DFT results

rev-vdW-DF2 gives the C2 adsorbate on Ru(0001) (remark: this method missed its lab check) an E_form using CH4 gas and H2 gas as references of 2.94 eV.

RPBE//rev-vdW-DF2 gives H adatom on the Mo(110) surface with an initial N(CH3)2 areal density of 4.5 nm⁻² (lateral cell area: 1.12 nm²) (remark: the same calculation in rev-vdW-DF2 missed its lab check on clean surfaces) a formation energy referenced to gas-phase H2 of -0.53 eV and a ΔE_ads relative to the clean surface (positive = weaker adsorption) of 0.05 eV.

DD-PBE0 gives one N atom replacing one O atom in a-InGaZnO4 at a reduced density of 5.53 g/cm³ (O site with Zn–O = 1.96 Å and In–O = 2.05, 2.07 Å before defect formation, EF = E_CBM, chemical potentials from ½N2 and ½O2) (remark: a learned potential made the glass; not checked against measurements, and a related check on crystals missed; one site in one model; includes a lasting rearrangement of the glass) a formation energy at charge +1 of 6.44 eV.